Calculated properties

According to SOGGA, nickel platinum titanium silicide (NiPt<sub>3</sub>TiSi<sub>3</sub>) [Cmm2, no. 35] (remark: doubtful: it includes the strain energy of another functional's geometry) has an energy of formation of -0.65 eV/atom.

According to mBEEF, cesium palladium hydride (Cs<sub>2</sub>PdH<sub>4</sub>) [P4<sub>2</sub>/mnm, no. 136] has an energy of formation of -0.39 eV/atom.

According to DFT-PBEsol, Sc<sub>3</sub>Te<sub>2</sub>S<sub>2</sub> [C2/m, no. 12] has an energy of formation of -1.64 eV/atom.

According to DFT-HSE06, mercury lead oxide (HgPbO<sub>3</sub>) [R-3, no. 148] (remark: doubtful: it includes the strain energy of another functional's geometry) has an energy of formation of -0.50 eV/atom.

At the LAK level, Ge<sub>7</sub>Si<sub>5</sub>C<sub>2</sub> [R3m, no. 160] (remark: doubtful: it includes the strain energy of another functional's geometry) shows an energy of formation of 0.41 eV/atom.

According to PET-OMAD-S (machine-learned potential), TaNb<sub>3</sub>W<sub>8</sub> intermetallic [Cm, no. 8] has an energy of formation of -0.05 eV/atom.

At the AM05 level, Al2MnO8W [Cmmm] (remark: doubtful: it includes the strain energy of another functional's geometry) shows an energy of formation of -2.34 eV/atom.

According to DFT-HSE06, lanthanum nickel silicide (LaNi<sub>3</sub>Si<sub>2</sub>) [P6<sub>3</sub>/mmc, no. 194] (remark: doubtful: it includes the strain energy of another functional's geometry) has an energy of formation of -0.71 eV/atom.

According to DFT-HSE06, La2PtAl6Si4 [R-3m] (remark: doubtful: it includes the strain energy of another functional's geometry) has an energy of formation of -0.63 eV/atom.

At the BEEF-vdW level, HfFeGe [I4/mmm] (remark: doubtful: it includes the strain energy of another functional's geometry) shows an energy of formation of -0.49 eV/atom.

At the rev-vdW-DF2 level, Si2GeSb3Te9 [Cm] shows an energy of formation of -0.03 eV/atom.

At the DFT-HSE06 level, BaIrPtO6 [P312] shows an energy of formation of -1.13 eV/atom.

According to PET-MAD-S 1.6 (machine-learned potential), K2SiF2Br2Cl2 [Fmmm] has an energy of formation of -2.19 eV/atom.

According to BEEF-vdW, Y<sub>8</sub>Cu<sub>3</sub>Au<sub>3</sub>Zn<sub>2</sub> intermetallic [I4/mmm, no. 139] (remark: doubtful: it includes the strain energy of another functional's geometry) has an energy of formation of -0.50 eV/atom.

At the DFT-HSE06 level, Mg2AgInSe4 [I-42m] shows an energy of formation of -0.99 eV/atom.

According to r2SCAN+D3(BJ), Mg<sub>4</sub>SnGeO<sub>8</sub> [F-43m, no. 216] has an energy of formation of -2.61 eV/atom.

At the DFT (LDA) level, ZrTaNb<sub>2</sub> intermetallic [P4/mmm, no. 123] shows an energy of formation of 0.04 eV/atom.

According to PET-OMat-S+D3(BJ) (machine-learned potential), SrThBr6 [Pmma] has an energy of formation of -2.18 eV/atom.

According to vdW-DF, PdAuSn<sub>4</sub> intermetallic [P4/mmm, no. 123] has an energy of formation of -0.12 eV/atom.

According to PET-MAD-S 1.6 (machine-learned potential), Ag2BiSbF8 [I4/mmm] has an energy of formation of -2.05 eV/atom.

At the DFT (LDA) level, lanthanum yttrium selenide (La<sub>4</sub>YSe<sub>5</sub>) [I4/m, no. 87] (remark: doubtful: it includes the strain energy of another functional's geometry) shows an energy of formation of -1.99 eV/atom.

According to DFT-PBEsol, Cu<sub>6</sub>BiAsTe<sub>8</sub> [Amm2, no. 38] has an energy of formation of -0.01 eV/atom.

At the PET-OMat-S (machine-learned potential) level, Zn3Cd5Hg2Se2Te8 [Pm] shows an energy of formation of -0.41 eV/atom.

At the MACE-MPA-0 (machine-learned potential) level, potassium rubidium cobalt selenide (KRbCo<sub>4</sub>Se<sub>4</sub>) [Cmmm, no. 65] shows an energy of formation of -0.49 eV/atom.